We ran RPBE//r2SCAN+rVV10 on the etch step (*O)3Si(NH2) + HF(g) → (*O)3SiF + NH3(g) (HF replacing NH2, with a neighbouring group of the surface as the proton's relay) on α-cristobalite SiO2(101) with 4.9 NH2 per nm² (1.63 nm² surface cell) (remark: not checked against measurements; the surface is metastable, as it has a lower form) and found that its reactant adsorption energy (negative if bound) is -0.43 eV, its reaction energy ΔE_r (free reactants → free products) is -0.91 eV, its ΔE (separated reactants → adsorbed products) is -0.90 eV and its desorption energy of the gas-phase product is -0.01 eV.

We ran HSE06-D3(BJ)//r2SCAN+rVV10 on the reaction Si3H8(g) → Si3H7* + H* (dissociative adsorption) at facing atoms of two dimer rows (bare Si and bare Si) on 2×1 reconstruction of the clean Si(001) surface (2.36 nm² surface cell) (remark: not checked against measurements) and found that its adsorption energy before reaction (negative if bound) is -1.03 eV and its ΔE_rxn from the separated reactants to the product is -2.46 eV.